Crystal  Space group  System  Method  Remark  Result  observed
La2SbTe2  Ibam  -  r2SCAN+rVV10  -  density 6.11 g/cm³; energy above competing phases 131 meV/atom; cohesive energy 4.83 eV/atom; states at Fermi level 0.13 per eV per atom  -
Li6Ni2CuN3  R-3  double counting: fixed, bands: r2scan, kelvin: 600  r2SCAN+DMFT at 600 K with a fixed double counting, paramagnetic  -  paramagnet's gap by DMFT 0.0 eV; paramagnet's largest lasting local moment along one axis by DMFT 0.45 μB  -
CaTi4O9  P4/n  -  r²SCAN  -  volume 12.2 Å³ per atom  -
HfWO5  P-1  -  HSE06+D3  -  calculated band gap 3.39 eV  -
Cs3Eu2F9  P-3m1  -  r2SCAN+rVV10  the magnetic order is undecided  net moment 0.86 μB per atom  -
Fe9(OH)27·5H2O  P1  -  r2SCAN+U+rVV10  -  volume 8.0 Å³ per atom  -
zinc blende lithium iodide  -  type: rock salt  the RPA on a second structure type (on r2SCAN's orbitals)  -  relative energy of the rock-salt form by the RPA 12 meV per atom; absolute RPA energy difference from the rock-salt form 12 meV per atom  -
K3V2O6  Cmmm  -  HSE  -  energy of formation -2.19 eV per atom  -
Ta2Mn3Al(10-14) surface  R-3m  -  r²SCAN  -  surface energy 2.51 J/m²  -
MnRu2Se5  Cmc21  -  r²SCAN  -  largest atomic moment 4.18 μB; magnetisation 0.00 T; lead of parallel spins over the best other order -206 meV per magnetic atom  -
Cr6PdGa4  I4/mmm  -  r²SCAN  -  bulk modulus 73 GPa  -
MgNb2N4  P3  -  r²SCAN  -  largest atomic moment 0.11 μB; magnetisation 0.01 T; size of the spin polarisation at Fermi level 0.00 %; lead of parallel spins over the best other order 5 meV per magnetic atom  -
Zr5Al3C2  Cmcm  -  r²SCAN  -  energy of formation -0.71 eV per atom  -
K2NiN2H2  C2/m  -  HSE  -  calculated band gap 2.89 eV  -
YFeAl2  Cmcm  -  r²SCAN  -  volume 18.4 Å³ per atom  -
KUVO6  P21/c  -  HSE  -  calculated band gap 3.84 eV  -
GdB2C  Pbam  temperature: 300, mass of: Gd, mass: 45.0  Boltzmann equation in PET-OMat, on a structure that the potential relaxed and DFT didn't, with Gd's mass set to 45  without scattering by electrons or spins; metallic, and in good metals electrons carry most of the heat; the lattice part leaves out scattering by electrons, so may be too high  mean lattice thermal conductivity at 300 K by the Boltzmann equation in a learned potential, with one element's mass changed 38.89 W/(m K); lattice thermal conductivity in its best direction at 300 K by the Boltzmann equation in a learned potential, with one element's mass changed 44.20 W/(m K); lattice thermal conductivity in its worst direction at 300 K by the Boltzmann equation in a learned potential, with one element's mass changed 32.23 W/(m K); ratio of the best direction's lattice thermal conductivity to the worst's at 300 K by the Boltzmann equation in a learned potential, with one element's mass changed 1.37; mean lattice thermal conductivity with one isotope of each element at 300 K by the Boltzmann equation in a learned potential, with one element's mass changed 42.17 W/(m K); lattice thermal conductivity along a at 300 K by the Boltzmann equation in a learned potential, with one element's mass changed 44.20 W/(m K)  -
InGeSe  R-3m  -  r2SCAN+rVV10  -  bulk modulus 35 GPa  -
YNbF6  P63/mmc  -  r²SCAN  -  energy of formation -3.64 eV per atom  -
Co3NiPt5  I4mm  -  r²SCAN  -  bulk modulus 230 GPa  -
SrCaSc2O5  P4/mmm  -  r²SCAN  -  density 4.00 g/cm³; energy above competing phases 124 meV/atom; cohesive energy 6.33 eV/atom  -
Mg2TaO4  P3m1  -  r²SCAN  -  volume 11.3 Å³ per atom  -
SrZnNiO3  Cmcm  -  r2SCAN+U  -  volume 12.3 Å³ per atom  -
Ti3Cr3GaGe2  P-62m  -  r²SCAN  -  density 6.35 g/cm³; cohesive energy 4.27 eV/atom; states at Fermi level 0.502 per eV per atom  -
V3AlBi  R-3m  -  r2SCAN+rVV10  the magnetic order is undecided  largest atomic moment 0.56 μB; magnetisation 0.00 T; size of the spin polarisation at Fermi level 0.00 %; lead of parallel spins over the best other order -3 meV per magnetic atom  -
TaMn2Fe6(12-32) surface  R-3  -  r²SCAN  -  surface energy 2.33 J/m²  -
copper(II) molybdate  C2/c  -  r2SCAN+U  -  energy of formation -1.54 eV per atom  CuMoO4 (P-1): formation enthalpy = -225 kcal/mol (298 K)
Sc2O2(SeO3)  P21/c  NM calculation  r2SCAN+rVV10  -  density 3.52 g/cm³; cohesive energy 5.85 eV/atom  -
Ca2CuSnGeAs  P63mc  -  r²SCAN  -  shear modulus 38 GPa; Young's modulus 93 GPa  -
MgHfO3  R-3  -  HSE  -  calculated band gap 6.76 eV  -
Zr2TiVMo4N3(001) surface  P4/mmm  -  r²SCAN  -  surface energy 1.67 J/m²  -
aluminium oxide  P2/m  -  r²SCAN  -  bulk modulus 102 GPa  Al2O3 (phase not stated): bulk modulus = 253 GPa